compound, system, functional, remark, result
Al(N(CH3)2)Cl adsorbed on Al-terminated NiAl(100), -, rev-vdW-DF2, -, shortest bond from adsorbate Al to surface Al 2.66 angstrom; shortest N–Al bond length between adsorbate and surface 1.99 angstrom; length of the Al–N bond in the adsorbed state 1.99 angstrom; length of the C–N bond in the adsorbed state 1.49 angstrom; length of the Al–Cl bond in the adsorbed state 2.15 angstrom
monoclinic hafnium oxide, "complex formed by a Ta dopant on a Hf site and an In dopant on a Hf site (Ta_Hf–In_Hf), charge +1, spin 1/2, about C1 symmetry, nucleus: O with 2 Hf at 2.14 to 2.23 Å and 1 In at 2.20 Å, with the most spin", r2SCAN on HSE06 geometries, in a test radical the isotropic part was over 25% off the all-electron value, ¹⁷O A_iso -82.7 MHz; anisotropic ¹⁷O hyperfine coupling constant b (A∥ = a + 2b) -104 MHz
unmodified AlN (10-10) surface, "ordered monolayer of the phosphonic acid C11H23O3P (R-PO(OH)2 → RPO3H* + H*, R = undec-10-enyl, H* on a surface anion), molecules packed at 3.24 per nm², 1 to a cell", rev-vdW-DF2, "protons moved, so the layer isn't quite the equation's product", no. of gauche bonds in tails 0 per cell; average number of bonds anchoring the adsorbate to the surface 2 per molecule; mean O_ads–Al_surf bond length 1.75 angstrom
WF6 adsorbed on bare 4H-SiC(11-20), "not dissociated, surface concentration 0.93E14 cm-2", r2SCAN+rVV10, "this method missed its lab check; partly dissociated, with a bond stretched by over 18%; the gap nearly closes, so it's sensitive to the cell and method; at best metastable, as a reacted form is lower in r2SCAN+rVV10", "adsorption energy, negative when adsorption is favourable -2.87 eV"
"H_i defect in amorphous Sn-Zn oxide, cation ratio Sn:Zn = 1:1", -, HSE06 (relaxed in HSE06), a learned potential made the glass; not checked against measurements; in r2SCAN it would probably ionise first at some sites, "standard deviation of the easiest single hop's barrier height over sites, for H hopping from metal to metal in charge state -1 0.47 eV"
CH3C(O)CC(CH3)O on Al/Rh-terminated RhAl(110) in the presence of preadsorbed oxygen (5.9 × 10¹⁴ atoms/cm²), in-plane cell area 1.01 nm², optB88-vdW//rev-vdW-DF2, the same calculation in rev-vdW-DF2 missed its lab check on clean surfaces; the surface itself rearranges, "formation energy E_f with respect to gaseous CH4, H2O and H2 4.07 eV; coverage-induced change in adsorption energy from the clean surface (positive if weaker) -0.06 eV"
N on O's site near the interface of amorphous HfO2 on amorphous InGaZn4O7, "1.7 Å into the amorphous HfO2 from interface 2, at a site bonded to 3 Hf", HISS, one site in one model; includes a wider rearrangement of the stack; not converged with the cell's size; its depth differs with its charge; the same calculation in HSE06 missed its lab check, "spacing of the (q/q−1) and (q+1/q) charge transition levels, U_eff = ε(q/q−1) − ε(q+1/q), at q = +3 -1.16 eV; spacing of the (q/q−1) and (q+1/q) charge transition levels, U_eff = ε(q/q−1) − ε(q+1/q), at q = +2 -0.53 eV; spacing of the (q/q−1) and (q+1/q) charge transition levels, U_eff = ε(q/q−1) − ε(q+1/q), at q = +1 0.87 eV"
"silicon-rich a-SiN:H ([H] = 13 at.%, cell composition Si52N56H16)", "reaction Si-N + HBr → Si-Br + H-N of one molecule with one Si-N bond, for the bond with the lowest-energy transition state found", PBE0-D3(BJ) on r2SCAN+rVV10 geometries, "barely checked against measurements; the glass is a bond-switching model; probably about 0.2 eV too low, to judge by coupled cluster on molecules; the molecule may have easier ways to react; the attacked bond doesn't fully break", ETS − E(lowest state of the molecule beside the bond) 0.09 eV